Simulation summary

compound; symmetry; system; functional; remark; result
WCo4Au4; Cm; on the lattice of WCo4Rh4; GGA-PBEsol; -; total magnetic moment per atom 0.28 μ_B/atom
NiMnKF6; Imma; -; PBE+U; -; heat of formation -2.72 eV atom⁻¹
thiourea (CH4N2S); Pnma; -; r2SCAN+D3(BJ); doubtful; lowest q = 0 optical phonon frequency ν_opt (minus sign if imaginary) -32.46 cm^-1
SnCdTi6; Pmm2; -; MS2; doubtful: it includes the strain energy of another functional's geometry; heat of formation -0.17 eV atom⁻¹
NiAs-type TiS; -; at a pressure of 3 GPa; GGA-PBEsol; -; ⟨vF⟩ 2.831 10⁵ m/s
Cd4SSe2Te; I-42m; -; PET-OMat-S (machine-learned potential); without LO-TO splitting; highest Γ-point phonon frequency 244 cm^-1
AgY; Cmcm; -; HSE12s; -; lowest q = 0 optical phonon frequency ν_opt (minus sign if imaginary) 86.54 cm^-1
BiTe; Fm-3m; under biaxial strain of +1.5% in the (001) plane, other dimensions fixed; r²SCAN; -; "electronic density of states near the Fermi level (within about 0.2 eV) 0.808 states/eV per atom; ⟨vF⟩ 11.54 10⁵ m/s; E_strained − E_unstrained 5.964 meV atom⁻¹; mean in-plane normal stress in the tension-positive convention 1.810 GPa"